| formula | space group | case | theory | result | experiment |
|---|---|---|---|---|---|
| trigonal WMoSeTe3 | P3m1 | point defect P_Se, sublattice concentration 1/4 | rev-vdW-DF2 | cell parameter a 3.482 Å; c lattice constant 13.60 Å; mean dopant-site bond length (CN = 3) 2.423 Å; change in average atomic volume -1.217 % | - |
| cubic perovskite CsCdF3 | Pm-3m | Al substituting for Cd, 14.3% Al | PBEsol | cell parameter a 4.440 Å; mean dopant-site bond length (CN = 6) 1.859 Å; change in average atomic volume -1.146 % | - |
| cubic Mg2Ge | - | point defect Sn_Ge, sublattice concentration 1/16 | r2SCAN | cell parameter a 6.380 Å; mean dopant-site bond length (CN = 8) 2.847 Å; change in average atomic volume 1.202 % | - |
| monoclinic YSc2N3 | P2/m | - | r2SCAN | cell parameter a 5.696 Å; b lattice parameter 3.289 Å; c lattice constant 8.054 Å | - |
| monoclinic ScAlN2 | Cm | (10-10) biaxial strain ε = +1.5% (a {211} plane of the underlying cubic structure) | PBEsol | cell parameter a 5.564 Å; b lattice parameter 3.298 Å; c lattice constant 5.750 Å | - |
| trigonal CdSn2Cl6 | P-31m | - | PBEsol | cell parameter a 6.912 Å; c lattice constant 5.979 Å; density 3.776 g/cm3; mean NN distance 2.680 Å; average distance from Sn to its 6 nearest neighbors 2.823 Å | - |
| orthorhombic SiS2 | - | point defect As_S, sublattice concentration 1/24 | PBE+D3(BJ) | cell parameter a 5.295 Å; b lattice parameter 9.709 Å; c lattice constant 5.536 Å; mean dopant-site bond length (CN = 2) 2.355 Å; change in average atomic volume 0.185 % | - |
| orthorhombic Pt10AuAlP2 | Pmmm | - | PBE | cell parameter a 3.910 Å; b lattice parameter 7.088 Å; c lattice constant 7.901 Å; density 16.96 g/cm3; mean NN distance 2.519 Å; average distance from P to its 8 nearest neighbors 2.442 Å | - |
| α-CoSO4 | - | point defect N_O (1-fold site), sublattice concentration 1/24 | PBE | cell parameter a 5.259 Å; b lattice parameter 8.002 Å; c lattice constant 6.610 Å; average nearest-neighbor distance at the doped site 1.573 Å; change in average atomic volume -0.393 % | - |
| alpha-Ge | - | - | PBEsol | cell parameter a 5.676 Å; density 5.277 g/cm3; mean NN distance 2.458 Å; shortest distance between non-H atoms 2.458 Å | a = 5.658 Å (diamond cubic, high purity), density 5.323 g/cm³ (cubic, 298 K) |
| monoclinic GeSi3O8 | C2 | point defect Sb_Si (site 2 of 2), sublattice concentration 1/6 | PBEsol | cell parameter a 7.340 Å; b lattice parameter 6.939 Å; c lattice constant 7.352 Å; mean dopant-site bond length (CN = 4) 1.976 Å | - |
| trigonal Sn2S3Te | P3m1 | point defect Bi_Te, sublattice concentration 1/4 | PBE+D3(BJ) | cell parameter a 3.709 Å; c lattice constant 12.50 Å; mean dopant-site bond length (CN = 3) 2.968 Å; change in average atomic volume 1.965 % | - |